DFT results

formula & symmetry & system & method & remark & result \\
\hline
TiNiSi$_{4}$ & R$\bar{3}$m & +0.5% strain applied along the [11$\bar{2}$0] axis & LDA & - & volume 14.2 A^3/atom \\
KSr$_{2}$AsI$_{2}$ & P$\bar{6}$m2 & - & PBEsol & doubtful & ⟨ε$_{∞}$⟩ 5.265; long-wavelength refractive index n$_{∞}$ averaged over polarisation directions 2.295 \\
Sc$_{2}$TaNbN$_{4}$ & P3m1 & -1.2% (11$\bar{2}$0) biaxial strain & PET-OMat-S (machine-learned potential) & - & strain energy per atom 5.670 meV per atom; mean biaxial stress (tension positive) -6.878 GPa \\
HfVO$_{4}$ & I$\bar{4}$m2 & - & MACE-MPA-0 (machine-learned potential) & without LO-TO splitting & ω$_{max}$(Γ) 586 cm⁻¹ \\